RbAgSe4 (No. 19), I-for-Se substitution, site 4a at 0.19 0.86 0.1 / DD-RSH-CAM / (0/+) charge transition level above the VBM: 0.94 eV / (0/+) charge transition level below the CBM: 1.36 eV / (-/0) charge transition level above the VBM: 1.25 eV / (-/0) charge transition level below the CBM: 1.05 eV
BeGeN2 (Pna21), Ge on N's site, site 4a at 0.09 0.63 0.39 / DFT-HSE06 (remark: further charges may be stable) / (-/0) charge transition level above the VBM: 2.97 eV / (-/0) charge transition level below the CBM: 2.06 eV
Cd4ZnS5 (R3m), Ho on Cd's site, site 3a at 0 0 0 / r2SCAN with HSE06 band edges (remark: 4f levels left out) / (0/+) charge transition level above the VBM: 2.17 eV / (0/+) charge transition level below the CBM: 0.03 eV
InGa7O12 (P-1), N on O's site, site 2i at 0.46 0.19 0.97 / DFT-HSE06 / (0/+) charge transition level above the VBM: 1.06 eV / (0/+) charge transition level below the CBM: 2.87 eV / (-/0) charge transition level above the VBM: 1.63 eV / (-/0) charge transition level below the CBM: 2.31 eV
zinc-blende InP (F-43m), Zn on In's site next to Zn on In's site / DFT-r2SCAN (remark: the host may rearrange around Zn_In–Zn_In(0)) / (2-/0) charge transition level above the VBM: -0.06 eV
zinc-blende ZnSe (F-43m), Zn vacancy / DFT-r2SCAN / (-/0) charge transition level above the VBM: 0.21 eV / (2-/-) charge transition level above the VBM: 0.47 eV
As2Se3 (C2/m), Se vacancy, site 4i at 0.47 0 0.71 / DD-RSH-CAM (remark: further charges may be stable) / (0/2+) charge transition level above the VBM: 0.62 eV / (0/2+) charge transition level below the CBM: 0.28 eV
bixbyite Y2O3, vacancy on the Y sublattice / DFT-r2SCAN (remark: the host may rearrange around v_Y(+2); the host may rearrange around v_Y(+1); a lower state of v_Y(+2) may be missing) / (+/2+) charge transition level above the VBM: -0.08 eV
Cu2GaBS4 (No. 82), vacancy on the S sublattice / DFT-HSE06 (remark: further charges may be stable) / (0/2+) charge transition level above the VBM: 0.45 eV / (0/2+) charge transition level below the CBM: 2.63 eV / (-/0) charge transition level above the VBM: 1.93 eV / (-/0) charge transition level below the CBM: 1.15 eV / (2-/-) charge transition level above the VBM: 2.21 eV / (2-/-) charge transition level below the CBM: 0.87 eV
CsSCN (Pnma), F on S's site / DD-RSH-CAM / (-/+) charge transition level above the VBM: 2.75 eV / (-/+) charge transition level below the CBM: 4.56 eV
chalcopyrite AgGaTe2, Ga-on-Ag antisite / r2SCAN+rVV10 with HSE06 band edges (remark: further charges may be stable) / (0/2+) charge transition level above the VBM: 0.65 eV / (0/2+) charge transition level below the CBM: 0.59 eV
Bi2GeO5 (No. 36), interstitial H / DFT-HSE06 / (-/+) charge transition level above the VBM: 3.19 eV / (-/+) charge transition level below the CBM: 0.60 eV